According to HSE06, a (0 1 0)-oriented CuSTeY surface (space group P21/c, No. 14) (t_film = 11.0 Å) has a computed energy band gap of 1.1 eV.

At the HISS level, a (0 1 0)-oriented ClO3SeSm surface (space group Pnma, No. 62) (t_film = 3.6 Å) shows a computed energy band gap of 4.5 eV.

At the PBEsol+DMFT level, a (11-20)-oriented intermetallic CoPdCuSn surface (space group P3m1, No. 156) (t_film = 5.8 Å) shows a computed energy band gap of 0.0 eV.

Measurements on TaSe2 (2H, P63/mmc) find a band gap of 0 eV (a metal, no gap). According to HSE06+D3(BJ), TaSe2 (space group C2/m) has a computed energy band gap of 0.0 eV.

In experiments on bulk Sn (α, Fd-3m), the band gap is 0.0 eV (0 K). At the HSE06 level, a (1 1 0)-oriented Sn surface (space group Pa-3, No. 205) (t_film = 8.5 Å) shows a computed energy band gap of 0.0 eV.

At the HSE06 level, B3CSc4Ta2 (space group P1, No. 1) shows a computed energy band gap of 0.0 eV.

According to HSE06, a slab cut parallel to the (100) plane of AsLaPdRhSb (film thickness ~9 Å, plane indexed on the ordered lattice, Ni replacing the outermost Rh atoms) has a computed energy band gap of 0.0 eV.

At the r2SCAN+rVV10 level, the (0 1 0) surface of NaO (sodium oxide) (space group Immm, No. 71) (t_film = 9.7 Å) shows a computed energy band gap of 2.0 eV.

At the HSE06 level, intermetallic Zr4Co (space group Ibam, No. 72) shows a computed energy band gap of 0.0 eV.

According to HLE17, the (100) surface of TiAgAl2 (space group I-4m2) (7.8 Å film) has a computed energy band gap of 0.0 eV.

As measured, bulk BaMoO4 (scheelite, I41/a) has an optical gap of 4.47 eV (powder, ball-milled 30 min at 850 rpm, crystallite size 27 nm, UV-Vis absorption). According to HSE06, the (0 0 1) surface of BaMoO4 (barium molybdenum oxide) (space group P21/m, No. 11) (t_film = 14.9 Å) has a computed energy band gap of 5.7 eV.

When bulk ZrGe (Pnma) is measured, the band gap is 0 eV (metallic, no gap). According to HSE06, the (0 1 0) surface of ZrGe (zirconium germanide) (space group Cmcm, No. 63) (t_film = 20.1 Å) has a computed energy band gap of 0.0 eV.

According to HSE06, the (0 1 0) surface of K4ThO4 (potassium thorium oxide) (space group C2/m, No. 12) (t_film = 7.5 Å) has a computed energy band gap of 2.3 eV.

According to LDA, a (10-10)-oriented intermetallic YCu3Ga2 surface (space group P63/mmc, No. 194) (t_film = 3.5 Å) has a computed energy band gap of 0.0 eV.

According to HSEsol+SOC, the (1 0 1) surface of MgTaN2 (magnesium tantalum nitride) (space group I41/amd, No. 141) (t_film = 3.8 Å) has a computed energy band gap of 0.8 eV.

At the LDA level, a (10-10)-oriented intermetallic Ti2CoGa3 surface (space group P63/mmc, No. 194) (t_film = 8.7 Å) shows a computed energy band gap of 0.0 eV.

At the r2SCAN+SOC level, a (10-10)-oriented intermetallic PtAg5 surface (space group P-62m, No. 189) (t_film = 17.0 Å) shows a computed energy band gap of 0.0 eV.

According to HSEsol, a (1 1 0)-oriented intermetallic Ba3Mg4La surface (space group P4/mmm, No. 123) (t_film = 11.7 Å) has a computed energy band gap of 0.0 eV.

According to PBEsol+DMFT, TiMnTe8 (titanium manganese telluride) (space group P422, No. 89) has a computed energy band gap of 0.0 eV.

According to LDA, a (001) film of Y2CoAl4Ge2 (about 10 Å thick (on the ordered crystal's own axes)) has a computed energy band gap of 0.0 eV.

According to HSE06, intermetallic Ti2Co3Al2 (space group R3m, No. 160) has a computed energy band gap of 0.0 eV.

At the v2-sregTM level, a (10-10)-oriented AsS2Sc3 surface (space group P-3m1, No. 164) (t_film = 12.9 Å) shows a computed energy band gap of 0.0 eV.

According to HSE06, Ag2Co3CuNi6Sn4 (space group Cm, No. 8) has a computed energy band gap of 0.0 eV.

At the LDA level, a (0 0 1)-oriented ordered Sn0.5Ge0.5O2 surface (space group Pmmm, No. 47) (t_film = 9.8 Å) shows a computed energy band gap of 0.9 eV.